amorphous mixed oxide of indium, gallium and zinc in the atomic proportions 4:1:1, O atom (neighbours In at 2.03 Å (which has 4 O), In at 2.14 Å (4 O), In at 2.17 Å (6 O); 2.0 Å from the defect) at an O vacancy (charge +2; the missing O was bonded to 4 In; nearest metals In at 2.2 Å, In at 2.2 Å, In at 2.7 Å, In at 3.4 Å and In at 3.7 Å), convolved with a 1 eV broadening function, energies calibrated on the observed peak of ZnO / r2SCAN with half a core hole (remark: not checked against measurements; a learned potential made the glass; includes a lasting rearrangement of the glass) / cross section at the 1st of 2 maxima in the O K-edge NEXAFS spectrum: 1.28 Mb / peak absorption cross section at the oxygen K edge (2nd peak out of 2): 0.74 Mb
amorphous mixed oxide of indium, gallium and zinc in the atomic proportions 5:1:3, O atom (neighbours Zn at 1.89 Å (which has 4 O), Zn at 1.98 Å (4 O), In at 2.08 Å (6 O), In at 2.32 Å (6 O)), non-defective cell, melt-quench realization 3, spectrum broadened by 1 eV, photon energies calibrated using the experimental ZnO peak / r2SCAN with half a core hole (remark: not checked against measurements; a learned potential made the glass) / cross section at the 1st of 4 maxima in the O K-edge NEXAFS spectrum: 0.86 Mb / peak absorption cross section at the oxygen K edge (2nd peak out of 4): 0.83 Mb / σ_peak (O K-edge XAS, peak 3 of 4): 0.82 Mb / photoabsorption cross-section σ at O K-edge peak 4 of 4: 0.94 Mb